DFT results

Calculations on IrSrGe2 in R-3m, #166 with HSE12s yield a volume of 21.1 Å³ per atom.